Calculated properties

[RPBE//rev-vdW-DF2] SiCl4 adsorbed on Si-terminated NiSi2(111) precovered with 15.6 Si per nm², 1.15 nm² cell (remark: the same calculation in rev-vdW-DF2 missed its lab check on clean surfaces): adsorption energy (negative if bound) = 0.24 eV, change in adsorption energy from the clean surface (positive if weaker) = 0.01 eV
[rev-vdW-DF2] H2 adsorbed on Ru/Si-terminated CsCl-type RuSi(110) precovered with 14.4 H per nm², 0.97 nm² cell (remark: this method missed its lab check on clean surfaces): adsorption energy (negative if bound) = -0.07 eV
[optB88-vdW//rev-vdW-DF2] HCOOH on C6H6/Mo(110) at a precoverage of 1.7 C6H6/nm², surface cell area 1.75 nm² (remark: the same calculation in rev-vdW-DF2 missed its lab check on clean surfaces): adsorption energy (negative if bound) = -1.72 eV
[rev-vdW-DF2//r2SCAN+rVV10] RuCp2 adsorbed on bare Si(111), with adatoms and rest atoms (2×2), molecular adsorption, coverage 0.65 nm⁻² (remark: the same calculation in r2SCAN+rVV10 missed its lab check; partly dissociated, with a bond stretched by over 18%): adsorption energy (negative if bound) = -1.95 eV
[rev-vdW-DF2//r2SCAN+rVV10] Hf(NMe2)4 adsorbed on GaN(10-10), with one F on each top Ga and one H on each top N, molecular adsorption, coverage 1.01 nm⁻² (remark: not checked against measurements; at best metastable, as a reacted form is lower in r2SCAN+rVV10): adsorption energy (negative if bound) = -1.25 eV
[optB88-vdW//rev-vdW-DF2] Si2H6 on the Si-terminated (112) surface of tetragonal WSi2 bearing 4.8 CH3 species per nm², surface cell area 1.24 nm² (remark: the same calculation in rev-vdW-DF2 missed its lab check on clean surfaces): adsorption energy (negative if bound) = -0.35 eV, change in adsorption energy from the clean surface (positive if weaker) = 0.12 eV
[RPBE-D3//r2SCAN+rVV10] EtOH adsorbed on GaAs(100)-(2×2), ending in As-S pairs, molecular adsorption, coverage 0.78 nm⁻² (remark: not checked against measurements): adsorption energy (negative if bound) = -0.50 eV
[rev-vdW-DF2] Ni(dmap)2 adsorbed on Al/Ni-terminated NiAl(110) precovered with 4.9 Al(CH3) per nm², 1.64 nm² cell, dmap: 1-dimethylamino-2-propoxide (remark: this method missed its lab check on clean surfaces; the layer rearranges into a higher form than its reference, and a lower one may exist; an adsorbed state may be short-lived): adsorption energy (negative if bound) = -1.12 eV, change in adsorption energy from the clean surface (positive if weaker) = 0.91 eV